- monoclinic InScO3 (C2/m), (100) face, 5.7 Å slab: LDA (remark: doubtful: it includes the strain energy of another functional's geometry) surface energy 1.2 J/m2
- hexagonal HfZr3 (P-6m2), (11-20) face, 7.9 Å slab: GGA-PBE (remark: doubtful: it includes the strain energy of another functional's geometry) surface energy 1.7 J/m2